Simulation summary

- ScGaO3 (scandium gallium oxide) (#8): PET-OMAD-S+D3(BJ) (machine-learned potential) volume 11 Å³/atom